Computed values

- rhombohedral RbIBrCl in R3m, No. 160: AFQMC cohesive energy of the solid 2.377 eV atom⁻¹
- tetragonal Na2MgZnAs2 (sodium magnesium zinc arsenide) in P-4m2, No. 115: AFQMC cohesive energy of the solid 2.362 eV atom⁻¹
- SeS2 in P1: AFQMC cohesive energy of the solid 2.822 eV atom⁻¹
- tetragonal MgAl2GeN4 in I-42m, No. 121: AFQMC cohesive energy of the solid 5.163 eV atom⁻¹
- NaBeP in P63/mmc: AFQMC cohesive energy of the solid 3.281 eV atom⁻¹
- monoclinic Na2Li3InO4 (sodium lithium indium oxide) in C2, No. 5: AFQMC cohesive energy of the solid 3.773 eV atom⁻¹
- trigonal tristrontium diarsenide (Sr3As2) in P-3m1, No. 164: AFQMC cohesive energy of the solid 3.403 eV atom⁻¹
- tetragonal copper aluminium disulphide (CuAlS2) in P-4m2, No. 115: AFQMC cohesive energy of the solid 4.321 eV atom⁻¹
- rhombohedral lithium hydride (LiH) in R3m, No. 160: AFQMC cohesive energy of the solid 2.428 eV atom⁻¹ [experiment: LiH (Fm-3m): cohesive energy 112.1 kcal/mol]
- RbMgH2F in P4/mmm: AFQMC cohesive energy of the solid 3.000 eV atom⁻¹
- rhombohedral CsInBr2 (cesium indium bromide) in R-3m, No. 166: AFQMC cohesive energy of the solid 2.937 eV atom⁻¹
- trigonal SrZnAsH in P3m1, No. 156: AFQMC cohesive energy of the solid 2.881 eV atom⁻¹
- perovskite potassium zinc trifluoride in Pm-3m, No. 221: AFQMC cohesive energy of the solid 3.807 eV atom⁻¹
- orthorhombic CaMgH2N2 in Pnnm, No. 58: AFQMC cohesive energy of the solid 3.662 eV atom⁻¹
- zinc-blende gallium(III) antimonide in F-43m, No. 216: AFQMC cohesive energy of the solid 3.122 eV atom⁻¹ [experiment: cohesive energy 2.99 eV per atom (enthalpy of atomisation)]
- monoclinic AlPS2Se2 in C2, No. 5: AFQMC cohesive energy of the solid 3.645 eV atom⁻¹